DFT results

| Crystal | Case | Theory | Remark | Ionisation energy [eV] |
|---|---|---|---|---|
| In₂SeS | 2D sheet | HSE06 | doubtful | 6.61 |
| GeBiSbS4 | sheet, +0.8% biaxial strain in its plane | LAK | doubtful | 6.15 |
| GeCrTe₃ | 2D sheet | PBEsol | - | 4.87 |
| PbPS₃ | 2D sheet, +2% biaxial strain in its plane | PBE | - | 6.11 |